otherwise H-covered Si(110), reaction Ge2H5* → GeH* + GeH4(g) (elimination from an adsorbed fragment; the group's GeH3 leaves with one of its own H atoms) at two bonded surface atoms (Si-Ge2H5 and Si-H), 1.25 nm² cell
functional: r2SCAN+rVV10
transition-state interatomic distance of the Ge–H bond made in the reaction: 1.87 Å
TS bond length of the Ge–Ge bond that is cleaved: 2.53 Å
d(Ge–H) at the TS (bond cleaved): 1.71 Å
lower bound on the imaginary frequency of the transition state: 355 cm⁻¹